First-principles data

CuGeO3 (P2_1/c, monoclinic) by r²SCAN (remark: the magnetic order is undecided) -> largest atomic moment 0.67 μB, magnetisation 0.00 T, lead of parallel spins over the best other order -1 meV per magnetic atom
Cs2MnBr5 (P4/mmm, tetragonal) by r2SCAN+U+rVV10 -> largest atomic moment 4.00 μB, magnetisation 0.00 T, lead of parallel spins over the best other order -22 meV per magnetic atom
CaFe2Br6 (Pnnm, orthorhombic) by r2SCAN+U+rVV10 -> largest atomic moment 3.64 μB, magnetisation 0.00 T, lead of parallel spins over the best other order -18.3 meV per magnetic atom
Gd2AlBC2 (R-3m, rhombohedral) by r²SCAN -> largest atomic moment 6.94 μB, magnetisation 0.00 T, size of the spin polarisation at Fermi level 0.0 %, lead of parallel spins over the best other order -4 meV per magnetic atom